Al$_{2}$GaInB$_{2}$Sb$_{6}$ in Cm
functional: r²SCAN+SOC
remark: doubtful: it includes the strain energy of another functional's geometry
formation energy referenced to the P3m1 phases of InAlBSb$_{3}$ and GaAlBSb$_{3}$: 4.699 meV per atom